Simulation summary

* (110) ordered Sc0.8Ga0.2N surface (C2/m, monoclinic), 5.9-Å-thick slab: DFT-PBE E_vac − E_VBM 3.42 eV